| formula | case | functional | remark | result |
|---|---|---|---|---|
| SiO₂(101) (α-cristobalite, 4.9 single silanols/nm²) | band of the antisymmetric W-F stretch of F bonded to W (mixed with the motion of the slab's own bonds; the higher in wavenumber of 2 such; 2 modes per cell) at the reacting site after the step O-SiMe3* + WF6 → O-WF5* + SiMe3F (earlier: SiMe3(NMe2) binds at O-H and loses NMe2 as HNMe2), computational cell 1.6 nm² in area | rev-vdW-DF2 | not checked against measurements; the product may have lower forms; less sure, as it couples to atoms that were held | out-of-plane IR intensity per cell 8.2 km/mol |
| NH₂/NH-terminated β-Si₃N₄(0001) (6.0 NH₂ nm⁻², 6.0 NH nm⁻²) | band of the rock of SiH3 bonded to N (mixed with the bend of NH bonded to two Si; one mode per cell) at the reacting site after the step N-H* + SiH3(NiPr2) → N-SiH3* + HNiPr2, computational cell 1.5 nm² in area | DFT-PBEsol | not checked against measurements; the product may have lower forms; rough, from few k-points | IR intensity per cell summed over both in-plane directions 69 km/mol |